Calculated properties

MGGAC predicts that SrRuRhSi<sub>2</sub>(100) in I-4m2 (6.2 Å thick) has a density of states within about 0.2 eV of the Fermi energy of 0.535 states/eV per atom.

HSE06+D3(BJ) predicts that a sheet of NbNiTe<sub>5</sub> in Cmcm (N = 2 layers) (remark: doubtful) has a density of states within about 0.2 eV of the Fermi energy of 0.196 states/eV per atom.

PBEsol predicts that Li<sub>10</sub>CuAgO<sub>8</sub> in C2/m has a B<sub>0</sub> of 82 GPa.

PBEsol gives CuAuSn(110) in F-43m (6.4 Å thick) (remark: doubtful) a density of states within about 0.2 eV of the Fermi energy of 0.388 states/eV per atom.

optPBE-vdW gives the Fe<sub>Pt</sub> defect in HfIrPtNi in Pmmm (1/8 substitution) a density of states within about 0.4 eV of the Fermi energy of 0.664 states/eV per atom, a DOS spin polarization near E<sub>F</sub> of -14.13 %, a cell spin magnetic moment of 4.992 μB and a maximum atom-resolved spin moment of 2.393 μB.

LDA gives MgHgPbSiP<sub>4</sub> in I-4 a CBM effective mass of 0.35 m_e.

vdW-DF-cx gives the Al<sub>Zn</sub> defect (next to 8 Ca) in Ca<sub>6</sub>AuZn<sub>5</sub> in C2/m (1/15 substitution) (remark: doubtful: it includes the strain energy of another functional's geometry) a substitution energy of -0.33 eV.

r²SCAN gives the (100) surface of MgRh2Zn2 in P4/mbm (13.8 Å film) a work function Φ of 4.29 eV.

HISS predicts that Y<sub>3</sub>CuZn<sub>2</sub>(101) in P4/mmm (13.2 Å thick) has a density of states within about 0.2 eV of the Fermi energy of 0.593 states/eV per atom.

rev-vdW-DF2 predicts that Pt<sub>3</sub>PdSe<sub>8</sub> in R-3m has an atomic volume of 22.9 Å3/atom.

r²SCAN predicts that W<sub>4</sub>Mo<sub>4</sub>Cr(001) in Fmmm (13.2 Å thick) has an average nearest-neighbour interatomic distance of 2.635 Å, a separation of the film's two opposite outermost atomic planes of 10.89 Å and a shortest nearest-neighbor distance of 2.579 Å.

r²SCAN+SOC predicts that NbPd<sub>2</sub>Al<sub>3</sub>(101) in P4/mmm (11.3 Å thick) (remark: doubtful: it includes the strain energy of another functional's geometry) has a surface energy of 1.90 J m⁻².

r²SCAN gives a neutral Pt vacancy (next to 8 Pt and 4 Ti) in YTiPt6 in P4/mmm (32-atom cell) an average outward displacement of the defect's nearest neighbors of -0.064 Å and a maximum change in position of a host atom of 0.083 Å.

BEEF-vdW predicts that the P<sub>N</sub> defect in LaCN<sub>2</sub>F in Cmcm (1/20 substitution) (remark: doubtful: it includes the strain energy of another functional's geometry) has a substitution energy of 2.68 eV.

r²SCAN predicts that the (10-10) surface of Mg3Y3Pd2Au in P-62m (19.3 Å film) has a density of states within about 0.2 eV of the Fermi energy of 0.782 states/eV per atom.

LDA gives CaTi<sub>2</sub>N<sub>3</sub>(100) in Immm (9.9 Å thick) a density of states within about 0.2 eV of the Fermi energy of 0.426 states/eV per atom.